r2SCAN+rVV10 predicts that single Sr atom on suspended 1H-MoS2 monolayer with a 21.8° 5-7 tilt grain boundary having Mo-Mo bonds (at the top of the penetration barrier) (remark: the spin state depends on the k-mesh) has a Hirshfeld atomic spin moment, Sr of 0.03 Bohr magnetons and a total spin moment of the cell of 2 Bohr magnetons.